First-principles data

compound  system  method  remark  result
acac adsorbed on Ru(0001)  acac: acetylacetonate  RPBE//rev-vdW-DF2  the same calculation in rev-vdW-DF2 missed its lab check  E$_{form}$ (ref. CH$_4$(g), H$_2$O(g), H$_2$(g)) 6.27 eV
F on O's site in amorphous In-Ga oxide (In:Ga = 1:1)  at an O site originally bonded to Ga at 1.85 Å, Ga at 1.88 Å, Ga at 2.04 Å, Fermi level at the conduction band minimum, against ½F2 and ½O2  HSE06  a learned potential made the glass; not checked against measurements; one site in one model  defect formation energy, q = -1 2.04 eV
CH3CCCCH2 adsorbed on Mo(110)  -  r2SCAN+rVV10//rev-vdW-DF2  the same calculation in rev-vdW-DF2 missed its lab check  formation energy ΔE$_f$ with respect to gaseous CH$_4$ and H$_2$ 4.00 eV
O interstitial in amorphous Ga-Zn-O (Ga:Zn = 1:2)  site giving a peroxo group in the 0 state, bound through one O to two Zn at 1.92 and 2.08 Å and through the other to Ga at 1.88 Å and Zn at 2.03 Å, E$_F$ at the CB edge, μ_O taken from ½O$_2$  HSE06 (relaxed in HSE06)  a learned potential made the glass; not checked against measurements, and a related check on crystals missed; one site in one model  defect formation energy, q = 0 0.93 eV; defect formation energy, q = -1 -0.28 eV
nitrogen substituting for oxygen in amorphous InGaZnO$_4$  relative to half a molecule each of N$_2$ and O$_2$, electron chemical potential at the CBM, O site with original nearest neighbours Ga at 1.85, 1.86 Å and Zn at 2.11 Å  HSE06 (relaxed in HSE06)  a learned potential made the glass; not checked against measurements, and a related check on crystals missed; one site in one model; includes a lasting rearrangement of the glass  defect formation energy, q = +1 5.21 eV
CH$_2$CC adsorbed on the Al/Ir-terminated IrAl(110) surface  -  RPBE//rev-vdW-DF2  the same calculation in rev-vdW-DF2 missed its lab check  formation energy ΔE$_f$ with respect to gaseous CH$_4$ and H$_2$ 4.95 eV
AlCl3I on Al-terminated gamma-TiAl(110)  -  r2SCAN+rVV10//rev-vdW-DF2  the same calculation in rev-vdW-DF2 missed its lab check; some starts fell apart, so it may be short-lived; the slab's lower magnetic state isn't used  formation energy taking Al(s), HCl(g), HI(g) and H$_2$(g) as the reference states -6.06 eV
F on O's site in amorphous In-Ga-Zn oxide (In:Ga:Zn = 1:1:2)  at an O site originally bonded to Zn at 1.93 Å, Zn at 2.01 Å, In at 2.08 Å, Zn at 2.11 Å, Fermi level at the conduction band minimum, against ½F2 and ½O2  HISS  a learned potential made the glass; not checked against measurements; one site in one model  defect formation energy, q = +1 -0.53 eV; defect formation energy, q = -1 -0.45 eV
MoO$_2$(HBr)(NH$_2$) bound to the (001) face of β-Mo$_2$N terminated by both molybdenum and nitrogen  -  optB88-vdW//rev-vdW-DF2  the same calculation in rev-vdW-DF2 missed its lab check; some starts fell apart, so it may be short-lived  E$_f$ [Mo(s)/HBr(g)/NH$_3$(g)/H$_2$O(g)/H$_2$(g) references] -3.89 eV
cyclo[CCHCH$_2$CHCHCHCH$_2$CH] surface species on rhodium (111)  -  RPBE//rev-vdW-DF2  the same calculation in rev-vdW-DF2 missed its lab check  formation energy ΔE$_f$ with respect to gaseous CH$_4$ and H$_2$ 9.88 eV
Ti(HI)(NH)I adsorbed on the N/Ti-terminated TiN(100) surface  -  r2SCAN+rVV10//rev-vdW-DF2  the same calculation in rev-vdW-DF2 missed its lab check  formation energy taking Ti(s), HI(g), NH$_3$(g) and H$_2$(g) as the reference states -3.48 eV
Cl-doped amorphous Ga-Zn-O (one Cl_O, Ga:Zn = 5:1)  for E$_F$ at the conduction band minimum and ½Cl$_2$ and ½O$_2$ reservoirs, at the oxygen site formerly bound to gallium at 1.83, 1.84 and 1.92 Å  HISS  a learned potential made the glass; not checked against measurements; one site in one model  defect formation energy, q = +1 4.40 eV
SiH$_2$Cl adsorbed on the O-precovered (12.1 nm⁻²), Si-terminated (112) surface of tetragonal MoSi$_2$  slab cell with a surface area of 1.24 nm²  RPBE//rev-vdW-DF2  the same calculation in rev-vdW-DF2 missed its lab check on clean surfaces; the surface itself rearranges; the layer has a lower arrangement that the search missed; may include a further rebuilding of the surface  E$_{form}$ (ref. SiH$_4$(g), HCl(g), H$_2$(g)) -0.33 eV
single N$_2$ molecule in an interstitial position in amorphous 5:1 In-Zn oxide  void-adjacent site average, E$_F$ = E$_{CBM}$, vs. N$_2$(g)  HISS  a learned potential made the glass; not checked against measurements; without dispersion  defect formation energy, q = 0 1.20 eV
Ni(CH$_2$CCH$_2$) adsorption on Ni-terminated δ-Ni$_2$Si(100), axes ordered b < a < c  -  r2SCAN+rVV10//rev-vdW-DF2  the same calculation in rev-vdW-DF2 missed its lab check  formation energy relative to Ni(s), CH$_4$(g) and H$_2$(g) 3.15 eV
interstitial F in amorphous In-Ga oxide (In:Ga = 2:1)  at a site where it rests at charge -1 as a fluoride ion, with F bonded to In at 2.09 Å, In at 2.40 Å, In at 2.41 Å, Fermi level at the conduction band minimum, against ½F2  HSE06  a learned potential made the glass; not checked against measurements; one site in one model; includes a lasting rearrangement of the glass  defect formation energy, q = -1 -3.03 eV
F-doped amorphous Ga-Zn-O (one F_O, Ga:Zn = 1:5)  replacing O that was bonded to Zn at 1.89, 1.94, 1.96 and 2.19 Å, Fermi energy at the conduction band edge, with respect to ½F$_2$ and ½O$_2$  r²SCAN  a learned potential made the glass; not checked against measurements; one site in one model; the ion has left its site, so it's more like an interstitial near a neutral vacancy  defect formation energy, q = -1 -0.25 eV
IrF adsorbate on Ir(211)  -  rev-vdW-DF2  this method missed its lab check  formation energy relative to Ir(s), HF(g) and H$_2$(g) -0.24 eV
O-vacancy defect near the interface of an amorphous HfO$_2$ film on amorphous In$_3$GaZn$_2$O$_8$  1.7 Å from interface 1 in a-In$_3$GaZn$_2$O$_8$, coordinated by 1 Ga, 2 In and 1 Zn, E$_F$ at the a-In$_3$GaZn$_2$O$_8$ VBM, chemical potential referenced to O$_2$ molecules  r²SCAN  one site in one model; a nearby site is lower; a lower state of another sort isn't counted; a lower structure may be missing; not checked against measurements  formation energy (q = +2) 2.29 eV
nitrogen substituting for oxygen in amorphous Ga$_2$O$_3$  for E$_F$ at the conduction band minimum and ½N$_2$ and ½O$_2$ reservoirs, at the oxygen site formerly bound to gallium at 1.86, 1.90 and 1.92 Å  HSE06 (relaxed in HSE06)  a learned potential made the glass; not checked against measurements, and a related check on crystals missed; one site in one model  defect formation energy, q = +1 6.25 eV; defect formation energy, q = 0 4.92 eV; defect formation energy, q = -1 3.34 eV
Ni(CH3N(CH3)CH2CHN(CH3)CH3) adsorbed on Ni/Si-terminated NiSi(010) (axes b < a < c)  -  RPBE//rev-vdW-DF2  the same calculation in rev-vdW-DF2 missed its lab check  formation energy taking Ni(s), CH$_4$(g), NH$_3$(g) and H$_2$(g) as the reference states 6.83 eV
vacant Si site near the interface between a SiO$_2$ overlayer and Si$_{0.75}$Ge$_{0.25}$(110) constrained to the in-plane lattice of Si  4.5 Å into the Si0.75Ge0.25 from interface 2, at a site bonded to 1 Ge + 3 Si, Fermi level at the VBM of Si0.75Ge0.25, against Si  r²SCAN  one site in one model; not checked against measurements  formation energy (q = +1) 3.80 eV; formation energy (q = -1) 3.69 eV
BHOCH(CH$_2$N(CH$_3$)$_2$)(CH$_3$)/Cu(111)  -  r2SCAN+rVV10//rev-vdW-DF2  the same calculation in rev-vdW-DF2 missed its lab check  E$_{form}$ relative to BH$_3$, H$_2$O, CH$_4$, NH$_3$ and H$_2$ gases 2.42 eV
F occupying the oxygen site in amorphous 3:2:1 In-Ga-Zn oxide  where the host O had bonds of 1.84 Å to Ga and 2.08 and 2.11 Å to In, Fermi level at the bottom of the conduction band, with respect to 1/2 F$_2$ and 1/2 O$_2$  HISS  a learned potential made the glass; not checked against measurements; one site in one model; includes a lasting rearrangement of the glass  defect formation energy, q = -1 0.77 eV